Calculated properties

According to ωB97X-D3(BJ), gaseous GaH2Me (name: dihydrido(methyl)gallium) has a charge on the Ga atom from Hirshfeld population analysis (HPA) of 0.43 e, a net Hirshfeld charge on each monatomic H ligand of the central Ga of -0.14 e and a Hirshfeld partial charge on the methyl (Me) ligand of -0.16 e. At the ωB97X-D3(BJ) level, gaseous GaMe2(OMe)⁺ (doublet, cation of: methoxodimethylgallium) shows a charge on the Ga atom from Hirshfeld population analysis (HPA) of 0.69 e, a stockholder (Hirshfeld) charge on each methyl ligand of 0.00 e, a sum of Hirshfeld atomic charges over the OCH3 ligand of 0.32 e, a Hirshfeld spin population on the Ga atom of 0.01, a Hirshfeld spin population on each methyl ligand of 0.02 and an integrated spin density on the MeO moiety (Hirshfeld partitioning) of 0.95. According to ωB97X-D3(BJ), gaseous GaCl2(StBu) (name: (tert-butanethiolato)dichlorogallium) has a charge on the Ga atom from Hirshfeld population analysis (HPA) of 0.46 e, a q_Hirshfeld per Cl atom of -0.21 e and a Hirshfeld charge on the tert-butanethiolato ligand of -0.05 e. According to ωB97X-D3(BJ), gaseous GaH2(OSiMe3)⁺ (doublet, cation of: dihydrido(trimethylsiloxo)gallium) has a charge on the Ga atom from Hirshfeld population analysis (HPA) of 0.62 e, a net Hirshfeld charge on each monatomic H ligand of the central Ga of -0.08 e, a Hirshfeld charge on the trimethylsiloxo ligand of 0.54 e, a Hirshfeld spin population on the Ga atom of 0.00, a Hirshfeld spin density on each terminal H of the central Ga atom of 0 and a Hirshfeld spin population on the trimethylsiloxo ligand of 0.99. At the ωB97X-D3(BJ) level, gaseous GaH2(NHtBu)⁻ (doublet, anion of: (tert-butylamido)dihydridogallium) (remark: the ion is at best metastable) shows a charge on the Ga atom from Hirshfeld population analysis (HPA) of -0.11 e, a net Hirshfeld charge on each monatomic H ligand of the central Ga of -0.22 e, a Hirshfeld charge on the tert-butylamido ligand of -0.46 e, a Hirshfeld spin population on the Ga atom of 0.73, a Hirshfeld spin density on each terminal H of the central Ga atom of 0.05 and a Hirshfeld spin population on the tert-butylamido ligand of 0.16. At the ωB97X-D3(BJ) level, gaseous GaCl3(NH3)⁻ (doublet, in loosely held pieces, anion of: amminetrichlorogallium) shows a charge on the Ga atom from Hirshfeld population analysis (HPA) of 0.16 e, a q_Hirshfeld per Cl atom of -0.36 e, a Hirshfeld spin population on the Ga atom of 0.69 and a Hirshfeld spin on each Cl of 0.10. According to ωB97X-D3(BJ), gaseous GaF3(NCMe) (name: (acetonitrile)trifluorogallium) has a charge on the Ga atom from Hirshfeld population analysis (HPA) of 0.64 e, a q_Hirshfeld per F atom of -0.32 e and a Hirshfeld charge on the acetonitrile ligand of 0.33 e. According to ωB97X-D3(BJ), gaseous GaCl⁻ (doublet, anion of: gallium monochloride) has a charge on the Ga atom from Hirshfeld population analysis (HPA) of -0.50 e, a charge on the Cl atom from Hirshfeld population analysis (HPA) of -0.50 e, a Hirshfeld spin population on the Ga atom of 0.94 and a Hirshfeld spin population on the Cl atom of 0.06. According to ωB97X-D3(BJ), gaseous GaCl(NMe2) (name: chloro(dimethylamido)gallium) has a charge on the Ga atom from Hirshfeld population analysis (HPA) of 0.40 e, a charge on the Cl atom from Hirshfeld population analysis (HPA) of -0.24 e, a q_Hirshfeld(NMe2) of -0.15 e, a Hirshfeld spin population on the Ga atom of 0.75, a Hirshfeld spin population on the Cl atom of 0.13 and a Hirshfeld α − β electron population of the N(CH₃)₂ fragment of 0.13. At the ωB97X-D3(BJ) level, gaseous Ga(OH2)⁻ (triplet, in loosely held pieces, anion of: aquagallium) shows a charge on the Ga atom from Hirshfeld population analysis (HPA) of -0.83 e and a Hirshfeld spin population on the Ga atom of 1.81. According to ωB97X-D3(BJ), gaseous GaMe(NMe2)2 (name: bis(dimethylamido)(methyl)gallium) has a charge on the Ga atom from Hirshfeld population analysis (HPA) of 0.53 e, a Hirshfeld partial charge on the methyl (Me) ligand of -0.14 e and a charge per NMe2 ligand (Hirshfeld) of -0.19 e. At the ωB97X-D3(BJ) level, gaseous GaMe2(NiPr2) (name: (diisopropylamido)dimethylgallium) shows a charge on the Ga atom from Hirshfeld population analysis (HPA) of 0.49 e, a stockholder (Hirshfeld) charge on each methyl ligand of -0.17 e and a Hirshfeld charge on the diisopropylamido ligand of -0.17 e.